Computed values

Crystal; Space group; System; Method; Result
B11 AgTi; P4/nmm; In_Ti, site fraction 1/16; r2SCAN+D3(BJ)-ATM; energy of substitution 0.13 eV
Al3IrTi; Pm-3m; Ir_Ti⁰, 30-atom simulation cell, with respect to the elemental phases; DFT-PBEsol; formation enthalpy -0.41 eV
Li2NbO3; C2/m; (0 1 0) facet, 8.8 Å slab; DFT-PBEsol; valence band maximum below the vacuum level 4.13 eV
SnTi2; Pnma; -; DFT-PBEsol; electronic DOS in a window of about ±0.4 eV centered on the Fermi energy 1.003 states/eV per atom